triclinic Dy2Te5O13 (space group P-1) by r²SCAN+rVV10 shifted to the HSE06 gap -> RI (long-wavelength limit) 2.08, ε_inf 4.33, optical constant n at 589 nm 2.14, long-wavelength Δn 0.064, Δn(589 nm) 0.073, constringence 25
triclinic C10H9Mo2N3O8 (space group P-1) by r²SCAN + spin-orbit coupling -> valence-band spin splitting 0.00 meV, valence-band spin-splitting coefficient α 0.00 eV Å, conduction-electron spin splitting 0.00 meV, conduction band spin splitting parameter αc 0.00 eV Å
monoclinic Ta2Zn2CuO8 (space group C2/c) by r²SCAN+U -> occupation n_2p per O atom 5.0, band center ε_2p − E_VBM of occupied O states -2.80 eV
triclinic Mn2F7 (space group P-1) by hybrid DFT (HSE06) -> calculated minimum direct band gap 4.22 eV
PbInTiBr6 (space group P1) by hybrid DFT (HSE06) -> largest sphere-integrated Ti moment magnitude 0.86 μB
monoclinic Y6C3Te2 (space group C2/m) by DFT (r2SCAN) -> Y 4d partial density of states at the Fermi level per eV per Y atom 0.48, C 2p partial density of states at the Fermi level per eV per C atom 0.037, Te 5s partial density of states at the Fermi level per eV per Te atom 0.002, Te 5p partial density of states at the Fermi level per eV per Te atom 0.039
monoclinic In2MgBa2 (space group C2/m) by DFT (r2SCAN) -> elastic stiffness C46 -1.4 GPa
orthorhombic IrSI (space group Pmmn) by r²SCAN+rVV10 -> electron band mass 0.40 m₀
triclinic IrAuF6 (space group P-1), 193Ir Mössbauer spectrum by DFT (r2SCAN) -> isomer shift (IS) at the Ir site relative to Ir metal -1.50 mm/s
C13H14ClN (space group P21) by r²SCAN+rVV10 -> energy above hull (E_hull) 162 meV/atom, cohesive energy Ec 4.89 eV/atom, density 1.28 g/cm^3
hexagonal Y5Si3C (space group P63/mcm) by DFT (r2SCAN) -> imaginary part of the dielectric constant due to interband transitions at 3 eV 12, imaginary part of the dielectric constant due to interband transitions at 5 eV 9.4
triclinic C18H12F4MnN2O6 (space group P-1) by r²SCAN+rVV10 -> total magnetic moment per atom 0.12 μ_B/atom
monoclinic PtAg2Br8 (space group C2/m) by hybrid DFT (HSE06) -> calculated electronic band gap 1.88 eV
monoclinic AmPdSr2O6 (space group P21/c) by DFT (r2SCAN) -> DOS(EF) 0.037 per eV per atom
orthorhombic HfY2S5 (space group Pnma) by DFT (r2SCAN) -> occupation n_4d per Y atom 1.8, occupation n_5d per Hf atom 2.6, occupation n_3p per S atom 4.7, band center ε_3p − E_VBM of occupied S states -2.56 eV
hexagonal V2TeSe3 (space group P-6m2) by r²SCAN+rVV10 -> transport spin polarization Pt 89 %
La2FeSnO6 (space group R-3) by r²SCAN+U -> E_form -2.81 eV/atom
cubic AlGa7Sb8 (space group F-43m) by r²SCAN+rVV10 -> ΔE(VB1–VB2) 0.00 eV
monoclinic NbAuS3 (space group P21/m) by r²SCAN+rVV10 -> hole DOS mass mdh 0.90 m₀, effective DOS Nv (T = 300 K) 2.1e+19 cm⁻³, ΔE(VB1–VB2) 0.58 eV
tetragonal Mg31CuO32 (space group P4/mmm) by r²SCAN+U -> minimum Cu–O interatomic distance 2.03 Å, minimum Mg–O interatomic distance 2.05 Å
monoclinic Pt5PdY4 (space group C2/m) by DFT (r2SCAN) -> incompressibility 127 GPa
rhombohedral InAu6Pd12 (space group R-3) by DFT (r2SCAN) -> DOS(EF) 0.76 per eV per atom
C6H5BrN2 (space group P21/c) by r²SCAN+rVV10 shifted to the HSE06 gap -> calculated excess of the optical onset over the energy gap 0.05 eV, photon energy at which the direct absorption coefficient reaches 10 μm⁻¹ 2.99 eV, direct absorption coefficient at 589 nm 0.00 per μm, limiting efficiency of a 0.5-micrometre-thick solar cell based on the direct absorption spectrum 7.9 %
Ba2CaAg3Bi4 (space group P-4m2) by r²SCAN+rVV10 -> L* value 71, a* (CIELAB colour) -1, colour coordinate b* -4, colour coordinate C* (CIELAB) 5